Formula	Space group	Theory	Remark	Result
Cu₃SeS₅	Cm	r2SCAN+rVV10	-	volume 17 Å3/atom
Rb₃P₂Br₉	P-3m1	DFT-HSE06	-	computed electronic band gap 2.0 eV
BaAu2F4	P4/mmm	r2SCAN+rVV10	-	magnetization M 0.0 μ_B/atom
LiSc₅S₈	C2/m	DFT-r2SCAN	the crystal is unstable	energy change ΔE on giving off solid S 1.26 eV atom⁻¹
Ba₃CoFe₂O₉	P6₃mc	DFT-r2SCAN	-	computed direct gap Eg^dir 0.58 eV
BaRu₄P₄	Cmmm	r2SCAN+rVV10	-	crystallographic density Dx 5.71 g cm⁻³; cohesion energy 5.55 eV atom⁻¹; N(EF) 0.51 per eV per atom
NaCuCdI₄	I-4	DFT-r2SCAN	-	volume 39 Å3/atom
Hf₉Ta₃Re₂	P6₃/mmc	DFT-r2SCAN	-	E_f -0.1 eV atom⁻¹